First-principles data

Sr2H3Cl in P-3m1, No. 164
functional: HSE06
calculated VBM–CBM gap: 2.9 eV

ordered PdBr0.5Cl1.5 in P-1, No. 2
functional: r2SCAN+rVV10
calculated VBM–CBM gap: 0.8 eV

TiFe2Co5 in I4/mmm, No. 139
functional: r2SCAN
calculated VBM–CBM gap: 0.0 eV

KBaAs in P6_3/mmc, No. 194
functional: DD-RSH-CAM with spin-orbit coupling
calculated VBM–CBM gap: 1.3 eV

SbO2F in Cc, No. 9
functional: r2SCANh
calculated VBM–CBM gap: 3.2 eV

CsLi2AsS4 in I-42m
functional: HSE06
calculated VBM–CBM gap: 3.0 eV

Bi2MnO3F3 in Cc, No. 9
functional: r2SCAN+rVV10
calculated VBM–CBM gap: 1.1 eV

manganous carbonate in R3, No. 146
functional: HSE06
calculated VBM–CBM gap: 5.4 eV